- trigonal SrCa$_{3}$Zn$_{8}$ (P3m1), neutral V$_\text{Zn}$ (site 4 of 4), 36-atom cell: HSE06 mean density of states in a window of roughly ±0.4 eV centred on E$_{F}$ 0.388 states/eV per atom
- Mg3Pd12Ga (P4/mmm), Cu substituting for Pd (site 4 of 5), 1 in 24: r2SCAN mean density of states in a window of roughly ±0.4 eV centred on E$_{F}$ 0.741 states/eV per atom
- MoVSe3Te (P3m1), Fe substituting for V, 1 in 4: rev-vdW-DF2 mean density of states in a window of roughly ±0.4 eV centred on E$_{F}$ 0.306 states/eV per atom, spin polarization P close to the Fermi level -0.68 %, total spin moment per cell 0.617 μ_B, highest spin magnetic moment among all atomic sites 0.679 μ_B
- tetragonal HfWTi$_{2}$O$_{8}$ (P-4m2), N$_\text{O}$ (next to 1 Ti and 2 W), 3.12% N: HSE06 mean density of states in a window of roughly ±0.4 eV centred on E$_{F}$ 0.129 states/eV per atom
- orthorhombic Sr$_{2}$Au$_{5}$Al$_{5}$ (Pmmm): HSEsol mean density of states in a window of roughly ±0.4 eV centred on E$_{F}$ 0.315 states/eV per atom
- tetragonal La$_{5}$CoSn (P4/mmm), Au$_\text{Co}$, 1 in 4: vdW-DF-C09 mean density of states in a window of roughly ±0.4 eV centred on E$_{F}$ 1.194 states/eV per atom
- Zr4N (Pm-3m): HSE06 mean density of states in a window of roughly ±0.4 eV centred on E$_{F}$ 0.684 states/eV per atom
- tetragonal TiCrCo$_{2}$ (P4/mmm): r2SCAN (remark: doubtful) mean density of states in a window of roughly ±0.4 eV centred on E$_{F}$ 0.419 states/eV per atom, spin polarization P close to the Fermi level 64.80 %, highest spin magnetic moment among all atomic sites 2.454 μ_B
- Ti9Fe2Au16 (C2/m), far pair: HISS mean density of states in a window of roughly ±0.4 eV centred on E$_{F}$ 0.249 states/eV per atom
- monoclinic Sn$_{5}$Se$_{6}$ (C2/m): PBEsol mean density of states in a window of roughly ±0.4 eV centred on E$_{F}$ 0.410 states/eV per atom
- Sr5InGa5 (P-6m2), neutral Ga interstitial, 33-atom cell: r2SCAN mean density of states in a window of roughly ±0.4 eV centred on E$_{F}$ 0.423 states/eV per atom
- Rb2Al3 (I4/mmm): PBEsol+D3(BJ) mean density of states in a window of roughly ±0.4 eV centred on E$_{F}$ 0.175 states/eV per atom
- Ca2Ag (I4/mcm), neutral Ag vacancy, 24-atom cell: HSE06 mean density of states in a window of roughly ±0.4 eV centred on E$_{F}$ 0.636 states/eV per atom
- tetragonal Fe$_{2}$PtPdSi$_{2}$ (P4mm): vdW-DF2 mean density of states in a window of roughly ±0.4 eV centred on E$_{F}$ 0.624 states/eV per atom, spin polarization P close to the Fermi level -66.93 %, highest spin magnetic moment among all atomic sites 1.891 μ_B
- Cu2Al3 (P-3m1), Zr substituting for Cu, 1 in 18: HSE06 mean density of states in a window of roughly ±0.4 eV centred on E$_{F}$ 0.254 states/eV per atom
- CsCl-type cobalt monosilicide (Pm-3m), Zn$_\text{Si}$, 1 in 16: r2SCAN+rVV10 mean density of states in a window of roughly ±0.4 eV centred on E$_{F}$ 0.263 states/eV per atom, spin polarization P close to the Fermi level -22.67 %, total spin moment per cell 14.1 μ_B, highest spin magnetic moment among all atomic sites 0.952 μ_B